Simulation summary

When the second transition state in the aqueous cleavage of the Ta-N bond of TaO(OH)2-NHTaO(OH)2 (a cluster model of the oxidised surface of a nitride of Ta) by HF (3 further explicit waters, etchant at 1 mol/L, a path on which the metal first binds the new group; at this point: Ta-N breaks and H transfer) is calculated with ωB97M-V/SMD//B3LYP-D4, the Wiberg bond index of the Ta–N bond to the leaving group is 0.05, the charge of the central Ta in Knizia's intrinsic atomic orbital scheme is 1.96 e and the IAO charge on the leaving N is -0.88 e.